Simulation summary

r2SCAN predicts that Mg2Pt5Au (Pbam, no. 55) has a lattice constant a of 5.591 Å, a lattice constant b of 11.19 Å and a lattice constant c of 3.960 Å.
PET-OMAD-S (machine-learned potential) gives the (11-20) surface of Ti10Sn7 (P-31m) (8.1 Å film) a surface energy of 1.67 J/m².